Bi2PbSnO6 [R-3]
functional: r²SCAN
remark: doubtful
hole mass (harmonic mean over directions): 0.945 m_e

TiSiO4 [I-4m2]
functional: PBEsol+U
remark: doubtful
hole mass (harmonic mean over directions): 1.611 m_e

In2Al2AsSb3 [Pmm2]
functional: r²SCAN
hole mass (harmonic mean over directions): 0.127 m_e

Ga3Al2BP6 [P3m1]
functional: LDA
hole mass (harmonic mean over directions): 0.274 m_e

Ga2AlNP2 [I-4m2]
functional: r²SCAN
hole mass (harmonic mean over directions): 0.302 m_e

GaAlS3 [Cc]
functional: PBEsol
remark: doubtful
hole mass (harmonic mean over directions): 0.898 m_e

SnPtO4 [I41md]
functional: r2SCAN+rVV10
hole mass (harmonic mean over directions): 2.068 m_e

MgLa2SiO6 [I4/m]
functional: PBEsol
hole mass (harmonic mean over directions): 1.433 m_e

CsScSeTe [R3m]
functional: MVS
remark: doubtful
hole mass (harmonic mean over directions): 0.448 m_e

PbZn4Se5 [Imm2]
functional: PBEsol+D3(BJ)
remark: doubtful
hole mass (harmonic mean over directions): 0.682 m_e

CsLaTe2 [P63/mmc]
functional: r²SCAN
hole mass (harmonic mean over directions): 0.695 m_e

LiSbSe2 [R-3m]
functional: r²SCAN
hole mass (harmonic mean over directions): 0.733 m_e

Na2InBiIBr5 [P1]
functional: PBEsol
hole mass (harmonic mean over directions): 0.621 m_e
shear modulus (Hill average): 4.76 GPa
Young's modulus (Hill average): 13.01 GPa
Poisson's ratio (Hill average): 0.365
longitudinal speed of sound in a polycrystal: 2.283 km/s

HfZrSn2S8 [I-4m2]
functional: GAM
remark: doubtful
hole mass (harmonic mean over directions): 2.379 m_e

BiSbSSe2 [P3m1]
functional: r2SCAN+D3(BJ)
hole mass (harmonic mean over directions): 0.339 m_e

Cs2CaH2F2 [I4/mmm]
functional: r2SCAN+D3(BJ)
hole mass (harmonic mean over directions): 1.321 m_e